First-principles data

| compound | symmetry | system | functional | remark | result |
|---|---|---|---|---|---|
| reaction Ru(Me-amd)2(CO)2* → Ru(CH3NC(CH3)NCH2)(Me-amd)(CO)2* + H* on Ru(10-15) precovered with 5.9 CO per nm² | - | 1.69 nm² cell, Me-amd: N,N'-dimethylacetamidinate | harmonic transition-state theory on optB88-vdW//rev-vdW-DF2 | the same calculation in rev-vdW-DF2 missed its lab check on clean surfaces' barriers; may be too fast, as any rise to the separated fragments isn't counted | log10 of the forward rate constant in s⁻¹ (200 °C) 5.8; log10 of the forward rate constant in s⁻¹ (300 °C) 7.2; log10 of the forward rate constant in s⁻¹ (400 °C) 8.2 |
| germanium | - | Si–vacancy pair (Si_Ge–Va_Ge), M_tot = 1 μ_B at q = -1, M_tot = 2 μ_B at q = -2 | DFT-HSE06 | the spin is unsure; the pair isn't bound at some charges | transition level above valence band (-1/-2) 0.38 eV; transition level below conduction band (-1/-2) 0.41 eV |
| β-Si3N4(0001) with 6.0 Cl and 6.0 NH per nm² | - | etch step (*N)2(*NH)SiCl + HF(g) + HF(g) → (*N)(*NH)SiClF + *NH + HF(g) (HF breaking the Si-N back bond (to *N), with a second HF as the proton's relay), 1.50 nm² cell | r2SCAN+rVV10 | the saddle covers only a later part of the step | lower bound on the transition state's imaginary frequency 471 cm-1 |
| Al₂O₃/4H-SiC(0001) | - | O atom (bonded to 3 Al at 1.75 to 1.94 Å; 3.4 Å from the defect's centre; 5.0 Å into the amorphous Al2O3 from the interface at the C face (000-1) of 4H-SiC) at an O vacancy (charge 0; 5.3 Å into the amorphous Al2O3 from the interface at the C face (000-1) of 4H-SiC) in a stack | r2SCAN ΔSCF on HSE06 geometries | atoms' shifts narrowly missed their lab check; one small model of the interface | core-level O 1s binding-energy shift (relative to the same atom without the defect) -0.46 eV |
| amorphous In-Ga-Zn-O (In:Ga:Zn = 5:1:6) | - | O atom (neighbours Zn at 2.01 Å (which has 5 O), Zn at 2.02 Å (4 O), Zn at 2.12 Å (4 O), In at 2.21 Å (5 O)), pristine, quenched model 7, 1 eV broadening, energies calibrated against the measured ZnO peak | LAK with a full core hole on r2SCAN geometries | such values missed their lab check; a learned potential made the glass | onset of the O K-edge absorption (where the cross-section reaches 0.25 Mb) 531.39 eV; centroid of the O K-edge absorption (over 528 to 548 eV) 538.29 eV; peak energy of the O K-edge absorption (1st of 2 peaks) 533.7 eV; peak energy of the O K-edge absorption (2nd of 2 peaks) 536.2 eV |
| tetragonal strontium titanium oxide | - | Au dopant on a Ti site (Au_Ti), M_tot = 1 μ_B at q = -2, M_tot = 0 μ_B at q = -3 | HISS | one charge is never the lowest (negative U); one vibration describes it poorly; depends on the cell's size; may include a distortion of the host itself; such values missed their lab check | Huang Rhys factor (charge -2, from the geometry of charge -3) 90; effective phonon energy (charge -2, along the -2/-3 configuration coordinate) 17 meV; Huang Rhys factor (charge -3, from the geometry of charge -2) 92; effective phonon energy (charge -3, along the -2/-3 configuration coordinate) 19 meV; emission width at 0 K (hole capture at charge -3) 0.43 eV |
| beta-gallia | C2/m | S–Ga complex (S_O–Gaᵢ), net charge +3, Ga and O sites with Ga–O bond lengths of 1.84–1.87 Å (×4) and 1.84–1.94 Å (×3) respectively | DFT-r2SCAN | - | Bader charge of Ga (one atom 2.9 Å from the defect's centre) 1.85 e; Bader charge of O (one atom 3.3 Å from the defect's centre) -1.26 e; Bader charge of O (one atom 4.1 Å from the defect's centre) -1.30 e; Bader charge of Ga (one atom 4.3 Å from the defect's centre) 1.89 e; Bader charge of O (mean over 2 atoms 4.4 Å from the defect's centre) -1.29 e; Bader charge of Ga (one atom 4.5 Å from the defect's centre) 1.94 e |
| outward F diffusion at IrSi(011) (Si-terminated) | - | b < a < c convention, F at 1.3 atoms/nm², hopping from its ground-state site 2.15 to 4.3 Å deep to that within 2.15 Å | rev-vdW-DF2 | not checked against measurements; a whole plane shifted sideways, so it may depend on the slab's size | overall barrier (without zero-point energy) 0.43 eV; zero-point correction to the barrier -0.02 eV; rate prefactor (300 °C) 5.7e+12 s⁻¹ |
| monoclinic hafnium dioxide | - | La–Si complex (La_Hf–Si_Hf), charge 0, spin 1/2, about C1 symmetry, nucleus: Hf with 7 O at 2.04 to 2.23 Å, 2.17 Å from the atom with the most spin | DD-PBE0 on HSE06 geometries | a lower, rearranged state exists; the isotropic part lacks core polarization | isotropic ¹⁷⁷Hf hyperfine coupling a -9.76 MHz; axial ¹⁷⁷Hf hyperfine coupling b (A∥ = a + 2b) -0.50 MHz |
| zinc-blende ZnS | - | vacant Zn site (Va_Zn), M_tot = 1 μ_B at q = +1, M_tot = 0 μ_B at q = 0 | DD-r2SCAN | from an extrapolated curve; such barriers missed their lab check, and real ones can be far lower | classical capture barrier from the configuration-coordinate curves (hole capture at charge 0) 0.00 eV; Marcus capture barrier (hole capture at charge 0) 0.00 eV |
| 4H-carborundum | - | K dopant on a Si site (K_Si), 4H polytype, quasi-cubic Si site, q = +1, spin moment 2 μ_B, defect density 1e20 cm⁻³, without phonon-carrier scattering | PBEsol (partly with r2SCAN force constants) + T-matrix and Boltzmann transport | the same calculation in r2SCAN missed its lab check on dopants that give free carriers; the defect's scattering is probably a little low; leaves out scattering by the defect's spin or reorientation; from a small supercell, whose images affect the defect strongly | lattice thermal conductivity at 300 K (perpendicular to c) 122 W/(m K); lattice thermal conductivity at 300 K (along c) 118 W/(m K) |
| hydroxylated α-Al₂O₃(0001) with 15.3 bridging OH per nm² | - | reaction O-H* + InMe2(dmp) → O-InMe(dmp)* + CH4 (first ligand exchange; dmp = 3-dimethylaminopropyl), 1.37 nm² supercell | transition-state theory on HSE06-D3(BJ)//r2SCAN+rVV10 | r2SCAN+rVV10 missed its lab check on barriers | log10 of the rate constant of crossing the barrier in s⁻¹ (from the adsorbed state, 100 °C) -0.8; log10 of the rate constant of crossing the barrier in s⁻¹ (from the adsorbed state, 200 °C) 2.0; log10 of the rate constant of crossing the barrier in s⁻¹ (from the adsorbed state, 300 °C) 3.8; log10 of the rate constant of crossing the barrier in s⁻¹ (from the adsorbed state, 400 °C) 5.1 |